Calculated properties

YAuBi2, thin (101)-oriented layer, about 8 Å thick ({112} on the underlying tetragonal axes), with P for the outermost Bi
functional: DFT-PBEsol
D(E) averaged from about 0.2 eV below to about 0.2 eV above E_F: 0.499 states/eV per atom

Pt4PdZn5 [P4/mmm]
functional: DFT-r2SCAN
D(E) averaged from about 0.2 eV below to about 0.2 eV above E_F: 0.211 states/eV per atom

(1 1 0)-oriented monoclinic Li8Pb3 surface [C2/m, No. 12], 8.1 Å film
functional: DFT-HSE06
D(E) averaged from about 0.2 eV below to about 0.2 eV above E_F: 0.359 states/eV per atom

(10-10)-oriented trigonal YZr2N3 surface [P-3m1, No. 164], 14.2 Å film
functional: DFT-HSE06
D(E) averaged from about 0.2 eV below to about 0.2 eV above E_F: 0.271 states/eV per atom

Ta2AlC [R3m], (11-20) surface, 9.2 Å film
functional: DFT-PBEsol
D(E) averaged from about 0.2 eV below to about 0.2 eV above E_F: 0.513 states/eV per atom

HfN, thin (11-20)-oriented layer, about 8 Å thick, with Mo for the outermost Hf
functional: DFT-PBEsol
D(E) averaged from about 0.2 eV below to about 0.2 eV above E_F: 0.506 states/eV per atom

(10-10)-oriented trigonal Ta4Nb5 surface [P-3m1, No. 164], 12.0 Å film
functional: HISS
D(E) averaged from about 0.2 eV below to about 0.2 eV above E_F: 1.020 states/eV per atom

hexagonal Sc4GaGeC2 [P-6m2, No. 187]
functional: HISS
D(E) averaged from about 0.2 eV below to about 0.2 eV above E_F: 0.165 states/eV per atom

La5IrGa2 [Pbam], (100) surface, 19.8 Å film
functional: DFT-PBEsol
D(E) averaged from about 0.2 eV below to about 0.2 eV above E_F: 1.100 states/eV per atom

Pd2Au3In8 [Cmmm], (100) surface, 9.2 Å film
functional: DFT-PBEsol
D(E) averaged from about 0.2 eV below to about 0.2 eV above E_F: 0.429 states/eV per atom

orthorhombic Sc3Pt2Al [Immm, No. 71]
functional: DFT-HSE06
D(E) averaged from about 0.2 eV below to about 0.2 eV above E_F: 0.497 states/eV per atom

(1 0 1)-oriented tetragonal Zr5Ru4Ni surface [P4/mmm, No. 123], 9.5 Å film
functional: DFT-r2SCAN
remark: doubtful
D(E) averaged from about 0.2 eV below to about 0.2 eV above E_F: 0.716 states/eV per atom

(11-20)-oriented trigonal CuZnOS surface [P3m1, No. 156], 5.0 Å film
functional: DFT-r2SCAN
D(E) averaged from about 0.2 eV below to about 0.2 eV above E_F: 0.756 states/eV per atom

(0 0 1)-oriented orthorhombic Ti3B3N surface [Cmcm, No. 63], 6.0 Å film
functional: HISS
D(E) averaged from about 0.2 eV below to about 0.2 eV above E_F: 0.285 states/eV per atom

SrZn, (001) film, about 12 Å thick, with Si for the outermost Zn
functional: optPBE-vdW
remark: doubtful: the cells may differ in a second way, such as a distortion that only some of them made, so their differences needn't come from the stated change
D(E) averaged from about 0.2 eV below to about 0.2 eV above E_F: 0.823 states/eV per atom

monoclinic Pt3TaTeSe7 [Pm, No. 6], two-dimensional structure, 2 layers
functional: HSE06+D3(BJ)
D(E) averaged from about 0.2 eV below to about 0.2 eV above E_F: 0.294 states/eV per atom